DFT results

Substitutional gold on the iridium site in tetragonal YTiNbIr2 (space group I-4m2) (1 out of 10) was studied in DFT (r2SCAN), where its a-axis length equals 4.359 Å, its c lattice constant equals 10.54 Å, its doped-site bond distance d_avg, averaged over the 5 nearest neighbours equals 2.653 Å and its volume change per atom equals 0.926 %.